{"compound": "RbNdO2", "space_group": "R-3m, rhombohedral", "system": "300 K", "method": "r2SCAN", "lattice thermal conductivity (a) [W/(m K)]": 6.9, "lattice thermal conductivity (b) [W/(m K)]": 6.9, "lattice thermal conductivity (c) [W/(m K)]": 3.0}
{"compound": "NiGeO3", "space_group": "R-3", "system": "at 600 K", "method": "r²SCAN+U", "lattice thermal conductivity (a) [W/(m K)]": 8.5, "lattice thermal conductivity (b) [W/(m K)]": 8.5, "lattice thermal conductivity (c) [W/(m K)]": 7.5}
{"compound": "Ti2Sn", "space_group": "P63/mmc", "system": "at 300 K", "method": "r2SCAN", "remark": "metallic, and in good metals electrons carry most of the heat; the lattice part leaves out scattering by electrons, so may be too high", "lattice thermal conductivity (a) [W/(m K)]": 8.2, "lattice thermal conductivity (b) [W/(m K)]": 8.2, "lattice thermal conductivity (c) [W/(m K)]": 21}
{"compound": "Ni2ZrSnO6", "space_group": "R3", "system": "at 300 K", "method": "r²SCAN+U", "lattice thermal conductivity (a) [W/(m K)]": 13, "lattice thermal conductivity (b) [W/(m K)]": 13, "lattice thermal conductivity (c) [W/(m K)]": 14}
{"compound": "Ba4GeP4", "space_group": "P-43n, cubic", "system": "300 K", "method": "r²SCAN+rVV10", "lattice thermal conductivity [W/(m K)]": 2.4, "isotopically pure lattice thermal conductivity [W/(m K)]": 2.4, "lattice thermal conductivity in 100 nm grains [W/(m K)]": 1.3, "lattice thermal diffusivity [mm²/s]": 1.9, "isochoric heat capacity [MJ/(m³ K)]": 1.26, "heat capacity weighted anharmonic linewidth percent of frequency": 2.5}
{"compound": "Sr3UZr2N6", "space_group": "C2/m", "system": "at 600 K", "method": "r2SCAN", "remark": "metallic, and in good metals electrons carry most of the heat; the lattice part leaves out scattering by electrons, so may be too high", "lattice thermal conductivity [W/(m K)]": 3.5, "isotopically pure lattice thermal conductivity [W/(m K)]": 3.5, "lattice thermal conductivity in 100 nm grains [W/(m K)]": 2.8, "lattice thermal diffusivity [mm²/s]": 1.3, "isochoric heat capacity [MJ/(m³ K)]": 2.63, "heat capacity weighted anharmonic linewidth percent of frequency": 5.1}
{"compound": "Cu2CdSnSeS3", "space_group": "Cm, monoclinic", "system": "300 K", "method": "r2SCAN", "lattice thermal conductivity [W/(m K)]": 5.3, "isotopically pure lattice thermal conductivity [W/(m K)]": 5.4, "lattice thermal conductivity in 100 nm grains [W/(m K)]": 2.3, "lattice thermal diffusivity [mm²/s]": 3.0, "isochoric heat capacity [MJ/(m³ K)]": 1.75, "heat capacity weighted anharmonic linewidth percent of frequency": 3.2}
{"compound": "KLaS2", "space_group": "R-3m, rhombohedral", "system": "300 K", "method": "r²SCAN+rVV10", "lattice thermal conductivity [W/(m K)]": 4.3, "isotopically pure lattice thermal conductivity [W/(m K)]": 4.3, "lattice thermal conductivity in 100 nm grains [W/(m K)]": 3.1, "lattice thermal diffusivity [mm²/s]": 3.1, "isochoric heat capacity [MJ/(m³ K)]": 1.37, "heat capacity weighted anharmonic linewidth percent of frequency": 1.6}
{"compound": "Ag2ScAlSe4", "space_group": "Pmn21, orthorhombic", "system": "300 K", "method": "r²SCAN+rVV10", "lattice thermal conductivity [W/(m K)]": 0.40, "isotopically pure lattice thermal conductivity [W/(m K)]": 0.40, "lattice thermal conductivity in 100 nm grains [W/(m K)]": 0.37, "lattice thermal diffusivity [mm²/s]": 0.26, "isochoric heat capacity [MJ/(m³ K)]": 1.52, "heat capacity weighted anharmonic linewidth percent of frequency": 7.5}
{"compound": "MnThTe3", "space_group": "Cmcm, orthorhombic", "system": "300 K", "method": "r²SCAN+rVV10", "lattice thermal conductivity (a) [W/(m K)]": 1.2, "lattice thermal conductivity (b) [W/(m K)]": 0.71, "lattice thermal conductivity (c) [W/(m K)]": 1.5}
{"compound": "Mg6SeS5", "space_group": "C2/m, monoclinic", "system": "300 K", "method": "r2SCAN", "lattice thermal conductivity (a) [W/(m K)]": 6.5, "lattice thermal conductivity (b) [W/(m K)]": 6.1, "lattice thermal conductivity (c) [W/(m K)]": 6.5}
{"compound": "ordered BeSn0.5Si0.5As2", "space_group": "I-4, tetragonal", "system": "600 K", "method": "r2SCAN", "lattice thermal conductivity (a) [W/(m K)]": 16, "lattice thermal conductivity (b) [W/(m K)]": 16, "lattice thermal conductivity (c) [W/(m K)]": 13}